First-principles data

According to r²SCAN, Zr4Pd3CuPb4 (P-43m) has a theoretical band gap of 0.00 eV. At the r²SCAN level, triclinic Cl3 F1 Ga4 H8 O8 (No. 1) shows an energy of formation of -1.47 eV/atom.